DFT results

Formula; System; Theory; Remark; Result
clean Ru(0001) surface; "surface Ru atom (bonded to 9 Ru, and to Cl of the adsorbate; level with the adsorbate-free surface's top heavy atom; one of 4 alike) beside the adsorbed product of the step WCl5 → WCl4* + Cl*, surface coverage 0.99 nm⁻²"; PBEsol ΔSCF on r2SCAN+rVV10 geometries; "its lab check passed, but had no case like this; the product may have lower forms"; "core-level Ru 3d5/2 binding energy (from the Fermi level, calibrated to one measured line) 279.76 eV; core-level Ru 3d5/2 binding-energy shift (relative to the substrate's own line) -0.23 eV"
bare RuAl(110); "surface Ru atom (bonded to H, 6 Al and 4 Ru; level with the adsorbate-free surface's top heavy atom; one of 2 alike) beside reacted SiH2Cl2 (split into ClSi (on Ru), 2 × H (on Ru) and Cl (on Al and Ru)), coverage 1.00 per nm²"; r2SCAN ΔSCF on r2SCAN+rVV10 geometries; "its lab check passed, but had no case like this; its calibration, in a metal, may not carry over; other products may be lower"; core-level Ru 3d5/2 binding energy (from the Fermi level, calibrated to one measured line) 278.62 eV